Calculated properties

When aqueous Si-O scission with OH⁻ as the etching species (SiF3-OSi(OH)3 cluster for SiO2) (6 further explicit waters, etchant at 1 mol/L, associative path) is calculated with r2SCAN-D4/SMD//B3LYP-D4 (remark: this method missed its lab check), the Gibbs free energy of association of the separated reactants into the reactant complex at 25 °C is -31.5 kJ/mol, the free energy of the Si–O bond-forming transition state TS1 relative to the isolated reactants at 25 °C is -29.1 kJ/mol, the free energy of intermediate 1 (adduct) at 25 °C with respect to the separated reactants is -44.3 kJ/mol, the ΔG(separated reactants → TS2) at 25 °C with 2 H transfers in TS2 is -46.5 kJ/mol, the G_rel of intermediate 2 (adduct, 25 °C, reference: reactants at infinite separation) is -88.0 kJ/mol and the G(TS3, Si-O forming) − G(separated reactants) at 25 °C is -55.5 kJ/mol. We ran DLPNO-CCSD(T)/CBS//B3LYP-D4 plus ωB97M-V/SMD solvation on aqueous Ge-Si scission with OH⁻ as the etching species (GeH2(SiH3)-SiH3 cluster for SiGe) (1 further explicit water, etchant at 1 mol/L, direct path with no adduct) (remark: this method missed its lab check; with so few waters the separated reactants lie too high, so the etchant seems too reactive) and found that its Gibbs free energy of association of the separated reactants into the reactant complex at 25 °C is 28.1 kJ/mol, its TS1 Gibbs energy minus the sum of the isolated reactant Gibbs energies (Ge-O formation, Ge-Si scission, T = 25 °C) is 95.7 kJ/mol, its relative free energy of the post-cleavage intermediate carrying a new group on its center (25 °C, sum of isolated reactants set to zero) is 83.6 kJ/mol, its TS2 free energy referenced to the free reactants (H-transfer step, T = 25 °C) is 101.8 kJ/mol and its Gibbs free energy of the product complex relative to the separated reactants at 25 °C is 25.5 kJ/mol. When the aqueous cleavage of the Si-O bond of Si(CH3)(OH)2-OSiH3 (a cluster model of a low-k organosilicate) by water (helped by acetic acid) (3 further explicit waters, etchant at 1 mol/L, associative path) is calculated with r2SCAN-D4/SMD//B3LYP-D4 (remark: this method missed its lab check), the Gibbs free energy of association of the separated reactants into the reactant complex at 25 °C is 8.7 kJ/mol, the free energy ΔG of the reaction intermediate referenced to infinitely separated reactants (adduct, 25 °C) is 66.9 kJ/mol, the Gibbs free energy ΔG at 25 °C of the second transition state, involving cleavage of the Si–O bond and 2 hydrogen transfers, referenced to infinitely separated reactants is 79.6 kJ/mol and the Gibbs free energy of the product complex relative to the separated reactants at 25 °C is 16.4 kJ/mol. When the cleavage of the Ga–N bond by HF in water for the Ga(OH)F(H2O)-NHGa(OH)2(H2O) cluster model of GaN (3 further explicit waters, etchant at 1 mol/L, a path on which the metal first binds the new group) is calculated with PBE0-D3(BJ)/SMD//B3LYP-D4 (remark: this method missed its lab check; includes the metal's uptake of water; the metal may hold too few waters; forms with a further bridge, which can be much lower, were left out), the Gibbs free energy of association of the separated reactants into the reactant complex at 25 °C is -16.3 kJ/mol, the free energy of the Ga–F bond-forming transition state TS1 relative to the isolated reactants at 25 °C is 8.3 kJ/mol, the free energy at 25 °C of the intermediate with the bond unbroken and a new non-aqua ligand on the metal centre, relative to the isolated reactants is -17.2 kJ/mol, the ΔG‡(TS2) with respect to the separated reactants for Ga–N bond scission at 25 °C is 44.5 kJ/mol and the Gibbs free energy of the product complex relative to the separated reactants at 25 °C is -38.7 kJ/mol. We ran LC-ωPBE-D3(BJ)/SMD//B3LYP-D4 on the aqueous cleavage of the Si-O bond of Si(OH)2-O in the ring Si(OH)2O(SiH2O)2 (a cluster model of strained SiO2) by HF with HCl (3 further explicit waters, etchant at 1 mol/L, its parts already together, associative path) (remark: this method missed its lab check) and found that its Gibbs free energy of association of the separated reactants into the reactant complex at 25 °C is 20.1 kJ/mol, its G(TS1) − G(separated reactants) for Si–F bond formation with H transfer at 25 °C is 61.7 kJ/mol, its free energy of intermediate 1 (adduct) at 25 °C with respect to the separated reactants is 38.5 kJ/mol, its G_rel of intermediate 2 (adduct, 25 °C, reference: reactants at infinite separation) is 47.6 kJ/mol and its Gibbs free energy of the product complex relative to the separated reactants at 25 °C is -4.7 kJ/mol. When HF2⁻-induced rupture of the Ge–Ge bond in the model germanium cluster Ge(OH)3-GeH3 in water with NH4⁺ present (3 further explicit waters, etchant at 1 mol/L, its parts already together, associative path) is calculated with r2SCAN-D4/SMD//B3LYP-D4 (remark: this method missed its lab check), the Gibbs free energy of association of the separated reactants into the reactant complex at 25 °C is 16.2 kJ/mol, the G(TS1) − G(separated reactants) for Ge–F bond formation with H transfer at 25 °C is 43.6 kJ/mol, the free energy of intermediate 1 (adduct) at 25 °C with respect to the separated reactants is 23.6 kJ/mol, the free energy of the second transition state (Ge–Ge bond breaking) with respect to the isolated reactants at 25 °C is 139.7 kJ/mol, the free energy of intermediate 2, with the bond cleaved and a new group on the centre, relative to the isolated reactants at 25 °C is 129.9 kJ/mol and the Gibbs free energy of TS3 (H transfer) relative to the separated reactants at 25 °C is 128.6 kJ/mol. We ran r2SCAN-D4/SMD//B3LYP-D4 on the cleavage of the Ge–O bond by H3PO4 in water for the Ge(OH)3-OGe(OH)3 cluster model of GeO2 (6 further explicit waters, etchant at 1 mol/L, associative path) (remark: this method missed its lab check) and found that its Gibbs free energy of association of the separated reactants into the reactant complex at 25 °C is 2.2 kJ/mol, its free energy of the Ge–O bond-forming transition state TS1 relative to the isolated reactants at 25 °C is 32.9 kJ/mol, its free energy of intermediate 1 (adduct) at 25 °C with respect to the separated reactants is 22.0 kJ/mol, its G_rel of intermediate 2 (adduct, 25 °C, reference: reactants at infinite separation) is 17.5 kJ/mol and its Gibbs free energy of the product complex relative to the separated reactants at 25 °C is -2.7 kJ/mol. We ran LC-ωPBE-D3(BJ)/SMD//B3LYP-D4 on wet H3PO4 + H3O⁺ etching of the Si–O bond in Si(OH)2–O of the cyclic strained-SiO2 model Si(OH)2O(SiH2O)2, aqueous (3 further explicit waters, etchant at 1 mol/L, its parts already together, associative path) (remark: this method missed its lab check) and found that its Gibbs free energy of association of the separated reactants into the reactant complex at 25 °C is 30.8 kJ/mol, its free energy of the Si–O bond-forming transition state TS1 relative to the isolated reactants at 25 °C is 62.2 kJ/mol, its free energy of intermediate 1 (adduct) at 25 °C with respect to the separated reactants is 52.0 kJ/mol, its ΔG(separated reactants → TS2) at 25 °C with 2 H transfers in TS2 is 63.3 kJ/mol, its G_rel of intermediate 2 (adduct, 25 °C, reference: reactants at infinite separation) is 54.6 kJ/mol and its ΔG(separated reactants → TS3, 25 °C) for Si–O cleavage coupled with 2 H transfers is 64.7 kJ/mol. We ran LC-ωPBE-D3(BJ)/SMD//B3LYP-D4 on the aqueous cleavage of the Si-C bond of Si(OSiH3)2(OH)-CH3 (a cluster model of a low-k organosilicate) by water (helped by ethylenediamine) (3 further explicit waters, etchant at 1 mol/L, associative path) (remark: this method missed its lab check) and found that its Gibbs free energy of association of the separated reactants into the reactant complex at 25 °C is 10.3 kJ/mol, its G(TS1) − G(separated reactants) for Si–O bond formation with H transfer at 25 °C is 57.7 kJ/mol, its free energy ΔG of the reaction intermediate referenced to infinitely separated reactants (adduct, 25 °C) is 45.8 kJ/mol, its Gibbs energy of the Si–C cleavage/H-transfer transition state (TS2) at 25 °C measured from the reactants at infinite separation is 160.1 kJ/mol and its Gibbs free energy of the product complex relative to the separated reactants at 25 °C is -87.4 kJ/mol. When Si–N bond cleavage in Si(CH3)2(NH2)-NHSiH3 (SiCN cluster model) by HF2⁻ and NH4⁺ in aqueous solution (3 further explicit waters, etchant at 1 mol/L, its parts already together, associative path) is calculated with LC-ωPBE-D3(BJ)/SMD//B3LYP-D4 (remark: this method missed its lab check), the Gibbs free energy of association of the separated reactants into the reactant complex at 25 °C is 0.0 kJ/mol, the free energy of the Si–F bond-forming transition state TS1 relative to the isolated reactants at 25 °C is 25.4 kJ/mol, the free energy of intermediate 1 (adduct) at 25 °C with respect to the separated reactants is -15.2 kJ/mol, the G_rel of intermediate 2 (adduct, 25 °C, reference: reactants at infinite separation) is 13.0 kJ/mol, the free energy at 25 °C of the third activated complex (cleavage of the Si-N bond) with the separated reactants taken as zero is 20.8 kJ/mol and the Gibbs free energy of the product complex relative to the separated reactants at 25 °C is -9.2 kJ/mol. When the aqueous cleavage of the Si-Si bond of Si(SiH3)(OH)2-SiH3 (a cluster model of silicon) by HF (2 further explicit waters, etchant at 1 mol/L, associative path) is calculated with DLPNO-CCSD(T)/CBS//B3LYP-D4 plus ωB97M-V/SMD solvation (remark: this method missed its lab check), the Gibbs free energy of association of the separated reactants into the reactant complex at 25 °C is 22.2 kJ/mol, the free energy of activation from the separated reactants to the first transition state at 25 °C (Si–F bond formation with 2 hydrogen transfers) is 73.2 kJ/mol, the free energy ΔG of the reaction intermediate referenced to infinitely separated reactants (adduct, 25 °C) is 68.5 kJ/mol, the relative Gibbs energy of TS2 at 25 °C (Si-Si bond cleavage and 2 H transfers, separated reactants = 0) is 92.5 kJ/mol and the Gibbs free energy of the product complex relative to the separated reactants at 25 °C is -114.4 kJ/mol. When the aqueous oxidation of the Si-Si bond of SiF3-Si(OH)3 (a cluster model of silicon) by peracetic acid (3 further explicit waters, etchant at 1 mol/L, multistep oxidation) is calculated with PBE0-D3(BJ)/SMD//B3LYP-D4 (remark: this method missed its lab check), the Gibbs free energy of association of the separated reactants into the reactant complex at 25 °C is 10.0 kJ/mol, the G(TS1) − G(separated reactants) for Si–O bond formation with H transfer at 25 °C is 22.8 kJ/mol, the free energy ΔG of the reaction intermediate referenced to infinitely separated reactants (adduct, 25 °C) is 8.2 kJ/mol, the free energy of the second transition state (Si–O bond forming, Si–Si and O–O bonds breaking, hydrogen transfer) with respect to the isolated reactants at 25 °C is 22.2 kJ/mol and the Gibbs free energy of the product complex relative to the separated reactants at 25 °C is -556.4 kJ/mol. When the two-HF pathway for Si–N cleavage of the silicon nitride model cluster Si(NH2)(OH)2-NHSiH3 in water (3 further explicit waters, etchant at 1 mol/L, its parts already together, associative path) is calculated with r2SCAN-D4/SMD//B3LYP-D4 (remark: this method missed its lab check), the Gibbs free energy of association of the separated reactants into the reactant complex at 25 °C is -20.3 kJ/mol, the G(TS1) − G(separated reactants) for Si–F bond formation with H transfer at 25 °C is 1.6 kJ/mol, the free energy of intermediate 1 (adduct) at 25 °C with respect to the separated reactants is -47.1 kJ/mol, the ΔG(separated reactants → TS2) at 25 °C with 2 H transfers in TS2 is -30.3 kJ/mol, the G_rel of intermediate 2 (adduct, 25 °C, reference: reactants at infinite separation) is -61.9 kJ/mol and the Gibbs free energy of the product complex relative to the separated reactants at 25 °C is -99.5 kJ/mol. When water attack on cluster-modeled SiO2 (Si(OH)2F-OSiH3) with Si-O bond rupture in aqueous solution (2 further explicit waters, in pure water, associative path) is calculated with ωB97M-V/C-PCM//B3LYP-D4 (remark: this method missed its lab check), the Gibbs free energy of association of the separated reactants into the reactant complex at 25 °C is 11.9 kJ/mol, the free energy of the Si–O bond-forming transition state TS1 relative to the isolated reactants at 25 °C is 38.6 kJ/mol, the free energy of intermediate 1 (adduct) at 25 °C with respect to the separated reactants is 37.2 kJ/mol, the G_rel of intermediate 2 (adduct, 25 °C, reference: reactants at infinite separation) is 70.0 kJ/mol, the Gibbs free energy of the third intermediate (adduct) relative to the separated reactants at 25 °C is 49.9 kJ/mol and the fourth transition-state free energy with respect to infinitely separated reactants (silicon–oxygen bond cleavage, 25 °C) is 52.4 kJ/mol. We ran PBE0-D3(BJ)/SMD//B3LYP-D4 on the oxidative attack of aqueous HO2⁻ on the Ge–Sn bond of the GeF3–SnH3 cluster model of GeSn (3 further explicit waters, etchant at 1 mol/L, multistep oxidation) (remark: this method missed its lab check) and found that its Gibbs free energy of association of the separated reactants into the reactant complex at 25 °C is 58.6 kJ/mol, its free energy of intermediate 1 (adduct) at 25 °C with respect to the separated reactants is 27.0 kJ/mol, its G_rel of intermediate 2 (adduct, 25 °C, reference: reactants at infinite separation) is -14.2 kJ/mol, its free energy at 25 °C of the third activated complex (cleavage of the Ge-O bond) with the separated reactants taken as zero is -12.7 kJ/mol, its Gibbs free energy of the third intermediate (adduct) relative to the separated reactants at 25 °C is -32.0 kJ/mol and its Gibbs energy of the fourth transition state relative to the separated reactants (Sn-O forms, Ge-Sn breaks and Ge-O breaks, 25 °C) is 17.8 kJ/mol. We ran r2SCAN-D4/SMD//B3LYP-D4 on the oxidative attack of HO2⁻ on the Si–Si bond of the SiH(SiH3)2–SiH3 cluster model of Si in water (4 further explicit waters, etchant at 1 mol/L, multistep oxidation) (remark: this method missed its lab check) and found that its Gibbs free energy of association of the separated reactants into the reactant complex at 25 °C is 30.5 kJ/mol, its free energy of the Si–O bond-forming transition state TS1 relative to the isolated reactants at 25 °C is 35.3 kJ/mol, its relative Gibbs energy of the intermediate (bond unbroken, 25 °C, separated reactants = 0) is 21.0 kJ/mol, its free energy of the second transition state (Si–O bond forming, Si–Si and O–O bonds breaking, hydrogen transfer) with respect to the isolated reactants at 25 °C is 16.1 kJ/mol and its Gibbs free energy of the product complex relative to the separated reactants at 25 °C is -469.8 kJ/mol.